Formula, Space group, System, Theory, Cell volume per atom [Å³ per atom]
IrLaAs, "I41md, #109", +1% biaxial strain parallel to (100), HSE, 22.0
Y3O, R-3c, -, PET-OMAD-S (machine-learned potential), 22.2